Computed values

beta-silicon nitride (P63/m), carbon in an interstitial position (C_i), charge +4, atom: N with 1 C at 1.33 Å and 2 Si at 1.77 Å, 1.3 Å from the defect / DFT (r2SCAN) / N Bader charge q (ground state): -1.80 e / shift in the QTAIM atomic charge of N from its value in the defect-free crystal: 0.51 e
bare, unpassivated (110) RuAl, N atom (bonded to 2 C and Zr; N-C 1.43 Å, N-Zr 2.08 Å) of intact adsorbed Zr(NMe2)4, coverage 1.00 per nm² / r2SCAN on r2SCAN+rVV10 geometries / ground-state q_Bader(N): -1.33 e / Bader charge on N in the core-hole state, including the charge of the hole: -1.24 e / gain in QTAIM electron population of the adsorbate due to the core hole (exaggerates the charge transfer): 0.61
o-Hf0.5Zr0.5O2 layer with a TiN(111) electrode on each side, N atom (bonded to 3 Ti at 2.10 to 2.15 Å and 2 Zr at 2.15 to 2.19 Å; 3.6 Å from the defect's centre; 1.3 Å outside the electrode's outer plane that the polarization points towards) at Al on Ti's site (in the electrode's outer plane that the polarization points towards) in a stack / DFT (r2SCAN) (remark: one small model of the interface; includes a wider rearrangement of the stack; atoms move off their sites; the stack's own moments are left out) / q_Bader(N) in the ground state: -1.83 e
TiN(111), with a full layer of O in the places of the next N, and H on one O in three, N atom (in C7H18NSi, which has no bond to the surface; bonded to H, 2 C and Si; donating an H bond to O) of reacted trimethyl(pyrrolidino)silane (turned into C7H18NSi (with H from the slab, with no bond to the surface)), coverage 1.08 per nm² / r2SCAN on r2SCAN+rVV10 geometries (remark: an idealized termination; other products may be lower; the hole is probably overscreened in this small cell; a charge-transfer final state, so the main line may lie higher) / Bader charge on N in the core-hole state, including the charge of the hole: -1.30 e / gain in QTAIM electron population of the adsorbate due to the core hole (exaggerates the charge transfer): 0.51
AlN(0001), with NH2 on three in four of the top Al atoms and NH3 on the rest, surface N atom (bonded to 2 H and N; accepting 2 H bonds from N; 1.1 Å above the adsorbate-free surface's top heavy atom) beside reacted XeF2 (split into Xe (with no bond to the surface), F (with no bond to the surface) and F (on Al)), coverage 1.00 per nm² / r2SCAN on r2SCAN+rVV10 geometries (remark: the slab has an unscreened polarization field; other products may be lower) / ground-state q_Bader(N): -0.81 e / Bader charge on N in the core-hole state, including the charge of the hole: -0.96 e
bare (-111) surface of monoclinic HfO2, N atom (bonded to N and O) of intact adsorbed N2O, coverage 0.76 per nm² / r2SCAN on r2SCAN+rVV10 geometries / ground-state q_Bader(N): -0.06 e
(2×2)-O/Ru(0001) (0.25 ML, hcp hollow), N atom (bonded to 3 C, and to Ru of the surface) of intact adsorbed NMe3, coverage 0.99 per nm² / r2SCAN on r2SCAN+rVV10 geometries / ground-state q_Bader(N): -1.08 e / Bader charge on N in the core-hole state, including the charge of the hole: -1.11 e / gain in QTAIM electron population of the adsorbate due to the core hole (exaggerates the charge transfer): 0.34
Si(100)-2×1 surface saturated with H–Si–Si–NH2 dimers, all oriented the same way within a row, surface N atom (bonded to 2 H and Si, and to Mo of the adsorbate; 0.1 Å below the adsorbate-free surface's top heavy atom; N-Si 1.80 Å, N-adsorbate Mo 2.35 Å) beside intact adsorbed MoO2Cl2, coverage 0.85 per nm² / r2SCAN on r2SCAN+rVV10 geometries (remark: at best metastable, as a reacted form is lower) / ground-state q_Bader(N): -1.61 e / Bader charge on N in the core-hole state, including the charge of the hole: -1.44 e
m-zirconia, nitrogen in an interstitial position (N_i), charge -1, on the O site with 3 Zr at 2.05 to 2.16 Å, atom: N with 1 O at 1.49 Å and 3 Zr at 2.11 to 2.17 Å, part of the defect / DFT (r2SCAN) / N Bader charge q (ground state): -0.88 e
bare CoSi2(111), ending in a Si-Co-Si trilayer, N atom (in C6H18N3Si; bonded to 2 C and Si, and to Si of the surface; one of 2 alike) of reacted SiH(NMe2)3 (split into C6H18N3Si (on Co and Si) and H (on Co)), coverage 0.91 per nm² / r2SCAN on r2SCAN+rVV10 geometries (remark: other products may be lower) / ground-state q_Bader(N): -1.59 e / Bader charge on N in the core-hole state, including the charge of the hole: -1.37 e / gain in QTAIM electron population of the adsorbate due to the core hole (exaggerates the charge transfer): 0.54
Al3Sc (Pm-3m), interstitial N, most stable site, N next to 4 Al and 2 Sc / DFT (r2SCAN) / partial charge on nitrogen from Bader analysis: -2.63 e / nitrogen atomic volume V from Bader partitioning: 15.0 Å3
HZO (HfZrO4) (Pc), nitrogen in an interstitial position (N_i), polar orthorhombic phase, Hf and Zr in alternate (001) planes, charge -1, on the O site with 2 Zr at 2.04 to 2.16 Å and 1 Hf at 2.13 Å, atom: N with 1 O at 1.48 Å, 2 Zr at 2.09 to 2.19 Å and 1 Hf at 2.15 Å, part of the defect / DFT (r2SCAN) / N Bader charge q (ground state): -0.92 e